[GGA-PBEsol] Ga2PAs (space group F-43m), neutral P-on-Ga antisite (next to 2 As and 2 P), 32-atom cell, from the pure elements: formation enthalpy = 2.42 eV
[r²SCAN] WMoO6 (space group Pmc21), sheet, 1 layer (remark: doubtful): E_vac − E_CBM = 7.01 eV